{"compound": "NaLiNb2O6", "space_group": "R3, No. 146", "system": "-1% biaxial strain in the (0001) plane", "method": "DFT-PBEsol", "electron band mass [mₑ]": 1.23}